Calculations on an Al2BAs3(11-20) slab (#156) (5.8 Å film) with GGA-PBE yield a surface energy per unit area of 0.48 J m-2.